First-principles data

RbCs$_{5}$Cl$_{6}$ (P$\bar{3}$m1, No. 164), neutral H$_\text{i}$ defect, 36-atom host supercell | PBEsol (remark: doubtful) | largest local magnetic moment (spin contribution): 0.764 Bohr magnetons